DFT results

Crystal	Method	Remark	Result
(101)[010] symmetric tilt grain boundary in θ-CuAl2	r2SCAN	not checked against measurements; a lower structure may exist; sensitive to the k-points	interfacial energy of the grain boundary 0.217 J/m²; excess volume normalized by grain boundary area -0.04 Å
the Σ3 (112)[1-10] symmetric tilt grain boundary in diamond-cubic Si	r2SCAN	not checked against measurements; a lower structure may exist	interfacial energy of the grain boundary 0.426 J/m²; excess volume normalized by grain boundary area 0.39 Å
Σ41 (443)[1-10] symmetric tilt grain boundary in CsCl-type RhAl	r2SCAN	not checked against measurements; a lower structure may exist	specific grain boundary energy 1.683 J/m²; area-normalised excess volume 0.51 Å
Σ77 (8-23)[11-2] symmetric tilt grain boundary in CsCl-type RuAl	PBEsol	not checked against measurements	interfacial energy of the grain boundary 1.790 J/m²